Simulation summary

Task: estimate the rev-vdW-DF2 result for Ti2Br3ClI2 [Pm].
Answer: average nearest-neighbor distance around Br (CN = 2) 2.575 Å and average nearest-neighbor distance around Cl (CN = 2) 2.395 Å

Q: What does r2SCAN give for Ag3Br5 [C2/m]?
A: The average nearest-neighbor distance around Br (CN = 2) is 2.621 Å.